compound, symmetry, system, theory, remark, result
VSiC2, P3m1, "Al incorporated on the Si sublattice (Al_Si), 1-in-9 replacement", DFT (PBE), doubtful, total spin magnetic moment of the cell 5.162 μ_B
double perovskite Ba2LuNbO6, -, "neutral O vacancy (V_O), cell size N_atoms = 30", LAK, doubtful, total spin magnetic moment of the cell 0.164 μ_B; largest atomic spin magnetic moment 0.033 μ_B
Sb2SeTe2, R3m, "Ti substituting for Sb (next to 3 Se and 3 Te), 1 in 14", rev-vdW-DF2, -, total spin magnetic moment of the cell 0.926 μ_B; largest atomic spin magnetic moment 0.535 μ_B
MgZn3O4, P3m1, "Li incorporated on the Mg sublattice (Li_Mg) (site 1 of 2), Li doping level: 16.7%", DFT (PBEsol), doubtful, total spin magnetic moment of the cell 0.347 μ_B; largest atomic spin magnetic moment 0.030 μ_B
HfO2, P4_2/nmc, "Ta incorporated on the Hf sublattice (Ta_Hf), +0.5% biaxial strain in the (001) plane, 1/8 doping", DFT (PBE), -, total spin magnetic moment of the cell 1 μ_B; largest atomic spin magnetic moment 0.987 μ_B
3R-LaCuO2, -, "Zn incorporated on the Cu sublattice (Zn_Cu), Zn doping level: 25%", PBEsol0, -, total spin magnetic moment of the cell 1 μ_B; largest atomic spin magnetic moment 0.108 μ_B
rutile-type MnF2, -, "Cr incorporated on the Mn sublattice (Cr_Mn), 1-in-8 replacement", DFT (PBE), -, total spin magnetic moment of the cell 1 μ_B; largest atomic spin magnetic moment 4.577 μ_B
wolframite-type ScTaO4, -, "Zr incorporated on the Sc sublattice (Zr_Sc), 1-in-4 replacement", DFT (r2SCAN), -, total spin magnetic moment of the cell 1 μ_B; largest atomic spin magnetic moment 0.099 μ_B
GeSiN2O, Cm, "Sb substituting for Si, 1 in 6", DFT-LDA, -, total spin magnetic moment of the cell 1 μ_B; largest atomic spin magnetic moment 0.472 μ_B
GeSi11, P-4m2, "neutral Ge vacancy (V_Ge), cell size N_atoms = 48", DFT (PBE), doubtful, total spin magnetic moment of the cell 0.327 μ_B; largest atomic spin magnetic moment 0.020 μ_B
Bi2FeAlO6, R3, "Si incorporated on the Al sublattice (Si_Al), 1-in-4 replacement", PBE+U, -, total spin magnetic moment of the cell 19 μ_B; largest atomic spin magnetic moment 4.126 μ_B
In4TeSe2S, P3m1, "N incorporated on the S sublattice (N_S), 1-in-4 replacement", PBE+D3(BJ), "doubtful: the moment doesn't fit the electron count, so bands are partly filled on this k-mesh", total spin magnetic moment of the cell 0.872 μ_B; largest atomic spin magnetic moment 0.085 μ_B
GeSi3O8, C2/m, "neutral Si vacancy (site 2 of 2), 36-atom cell", DFT (PBE), "doubtful: the moment doesn't fit the electron count, so bands are partly filled on this k-mesh", total spin magnetic moment of the cell 3.446 μ_B; largest atomic spin magnetic moment 0.339 μ_B
MgCdTe2, P3m1, "As incorporated on the Te sublattice (As_Te) (next to 3 Cd and 1 Mg), 1-in-18 replacement", HSEsol, doubtful, total spin magnetic moment of the cell 1 μ_B
TiSiN2O, Cc, "Cl incorporated on the O sublattice (Cl_O), Cl doping level: 16.7%", DFT (r2SCAN), -, total spin magnetic moment of the cell 1 μ_B; largest atomic spin magnetic moment 0.376 μ_B
β-NaS, P63/mmc, "P substituting for S, 1 in 16", DFT-LDA, -, total spin magnetic moment of the cell 1 μ_B; largest atomic spin magnetic moment 0.206 μ_B
K3TaO8, I-42m, "neutral K vacancy (V_K) (4-fold site), cell size N_atoms = 24", DFT (PBEsol), -, total spin magnetic moment of the cell 0.999 μ_B; largest atomic spin magnetic moment 0.093 μ_B
rock-salt ZnO, -, "N incorporated on the O sublattice (N_O), 1-in-16 replacement", AM05, "doubtful: the moment doesn't fit the electron count, so bands are partly filled on this k-mesh", total spin magnetic moment of the cell 0.796 μ_B; largest atomic spin magnetic moment 0.247 μ_B
GaAl7P8, R3m, "neutral P vacancy (V_P) (site 8 of 8), cell size N_atoms = 48", DFT-LDA, "doubtful: the moment doesn't fit the electron count, so bands are partly filled on this k-mesh", total spin magnetic moment of the cell 0.805 μ_B; largest atomic spin magnetic moment 0.206 μ_B
marcasite-type OsP2, -, "neutral antisite Os on the P sublattice (Os_P), cell size N_atoms = 24", DFT (PBE), -, total spin magnetic moment of the cell 0.999 μ_B; largest atomic spin magnetic moment 0.580 μ_B
ScInAl2O6, R3, "Ti incorporated on the Al sublattice (Ti_Al) (site 1 of 2), 1-in-8 replacement", DFT (PBE), doubtful, total spin magnetic moment of the cell 0.926 μ_B
Sn3Ge3N8, R-3m, "neutral N self-interstitial (N_i), cell size N_atoms = 28", rSCAN, doubtful, total spin magnetic moment of the cell 0.361 μ_B; largest atomic spin magnetic moment 0.129 μ_B
Sc2ZnGeO6, R3, "neutral antisite Zn on the Sc sublattice (Zn_Sc) (site 1 of 2), cell size N_atoms = 40", DFT (PBE), -, total spin magnetic moment of the cell 1 μ_B; largest atomic spin magnetic moment 0.117 μ_B
AlSb, I-4m2, "neutral Sb vacancy, under +1.6% of biaxial strain in the (001) plane, 54-atom cell", r²SCAN+rVV10, "doubtful: the moment doesn't fit the electron count, so bands are partly filled on this k-mesh", total spin magnetic moment of the cell 0.750 μ_B; largest atomic spin magnetic moment 0.057 μ_B
SnO2, P3_121, "Ga incorporated on the Sn sublattice (Ga_Sn), Ga doping level: 11.1%", DFT (PBE), -, total spin magnetic moment of the cell 1 μ_B; largest atomic spin magnetic moment 0.197 μ_B
KSrCO3F, Amm2, "Bi substituting for Sr, under +2% of biaxial strain in the (11-20) plane, 1 in 4", DFT (PBE), -, total spin magnetic moment of the cell 1 μ_B; largest atomic spin magnetic moment 0.227 μ_B
Sr2ScVO6, I4/m, "neutral O vacancy (6-fold site), 30-atom cell", DFT (PBEsol), -, total spin magnetic moment of the cell 2 μ_B; largest atomic spin magnetic moment 0.760 μ_B
schafarzikite-type NiSb2O4, -, "Ge incorporated on the Sb sublattice (Ge_Sb), 1-in-8 replacement", DFT (PBEsol), not the ground state, total spin magnetic moment of the cell 7 μ_B; largest atomic spin magnetic moment 1.343 μ_B
CdCl2-type NiCl2, -, "Se incorporated on the Cl sublattice (Se_Cl), 12.5% Se-doped, under -4.5% (0001) epitaxial strain", DFT (PBE), -, total spin magnetic moment of the cell 7 μ_B; largest atomic spin magnetic moment 1.433 μ_B
Ge3Si3N8, Imm2, "neutral Ge vacancy (4-fold site), 28-atom cell", DFT (PBE), -, total spin magnetic moment of the cell 0.083 μ_B; largest atomic spin magnetic moment 0.011 μ_B
hexagonal La2O3, -, "neutral La self-interstitial (La_i), cell size N_atoms = 30", r²SCAN0, doubtful, total spin magnetic moment of the cell 0.000 μ_B; largest atomic spin magnetic moment 0.000 μ_B
CuPt-ordered Ga2PAs, -, "neutral Ga vacancy (V_Ga) (next to 3 As and 1 P), cell size N_atoms = 28", DFT-LDA, doubtful, total spin magnetic moment of the cell 0.000 μ_B; largest atomic spin magnetic moment 0.000 μ_B